Crystal  Space group  System  Method  Remark  Result
SnGe4Se3Te2  #8  -  PBE0  -  calculated largest energy gap near the Fermi level 1.092 eV; calculated HOMO-LUMO energy gap ΔEHL 1.092 eV
enargite-type copper thiophosphate  -  Sb_S (site 1 of 3), substitution level 1/16  DFT-HSE06  doubtful  calculated largest energy gap near the Fermi level 0.615 eV
Ga2Al4P5As  #8  -  PBEsol+D3(BJ)  -  calculated largest energy gap near the Fermi level 1.349 eV; calculated HOMO-LUMO energy gap ΔEHL 1.349 eV
La2Zn2AsSbO2  P4mm  Cd substituting for Zn, 1 in 8  HISS+SOC  -  calculated largest energy gap near the Fermi level 0.997 eV; calculated HOMO-LUMO energy gap ΔEHL 0.997 eV